Task: estimate the r2SCAN result for rhombohedral Pa$_2$Os$_3$Si (space group #166).
Answer: formation energy per atom -0.6 eV/atom

Task: estimate the r²SCAN+rVV10 result for monoclinic Y$_4$GeTe$_4$ (space group #12).
Answer: interband contribution to ε$_2$ at 0.5 eV 0.00, interband contribution to ε$_2$ at 0.75 eV 1.9, interband contribution to ε$_2$ at 1 eV 4.2, interband contribution to ε$_2$ at 1.25 eV 6.4, interband contribution to ε$_2$ at 1.5 eV 7.1 and interband contribution to ε$_2$ at 2 eV 9.5

Task: estimate the r²SCAN+U result for monoclinic SrTiF$_5$ (space group #14).
Answer: maximum local spin magnetic moment μ$_{spin}$ within a sphere 0.70 Bohr magnetons and energy of the lowest competing magnetic order relative to the lowest altermagnetic order 0.0 meV per magnetic atom

Q: What does r2SCAN give for Li2S2O7 (space group Pnma)?
A: The sulfur 3p occupation number per atom is 1.3, the S 3p-band center vs. VBM (occupied states) is -6.34 eV, the oxygen 2p occupation number per atom is 4.9 and the O 2p-band center vs. VBM (occupied states) is -2.94 eV.

Task: estimate the r2SCAN result for the 119Sn Mössbauer spectrum of orthorhombic Sc$_4$SnBiN (space group #63).
Answer: Sn isomer shift δ (vs. CaSnO$_3$ or SnO$_2$) 1.74 mm/s, ΔE$_Q$(Sn) 0.22 mm/s, EFG tensor eigenvalue V$_{zz}$ for Sn -2.70 ×10²¹ V/m² and quadrupole asymmetry parameter for tin 0.07

Q: What does r2SCAN give for monoclinic CeGeOSe$_2$ (space group #11)?
A: The germanium 4p occupation number per atom is 1.7, the occupied Ge 4p band center relative to the Fermi level is -3.40 eV, the oxygen 2p occupation number per atom is 4.6, the occupied O 2p band center relative to the Fermi level is -4.35 eV, the selenium 4p occupation number per atom is 4.4 and the occupied Se 4p band center relative to the Fermi level is -2.65 eV.

Q: What does r²SCAN+U give for hexagonal Ba$_3$Mn$_2$HfO$_9$ (space group #194)?
A: The slope of E$_g$ versus pressure is 34.9 meV/GPa, the calculated bandgap volume deformation potential α$_V$ is -5.11 eV, the calculated slope of the minimum direct gap vs. ln(V/V$_0$) is -4.47 eV, the d ln μ/d ln V of the magnetic moment μ is 0.43 and the bulk modulus B is 146 GPa.

Task: estimate the r²SCAN+rVV10 result for K5Pa3Se8 (space group R-3m).
Answer: conduction-band density-of-states effective mass 8.0 m₀, electron effective density of states (Nc) at 300 K 5.7e+20 cm⁻³, E(next same-spin CB) − E(lowest CB) 0.00 eV, m*$_{DOS}$,h 14 m₀, effective density of states in the valence band at 300 K 1.4e+21 cm⁻³ and energy offset ΔE to the next same-spin valence band 0.02 eV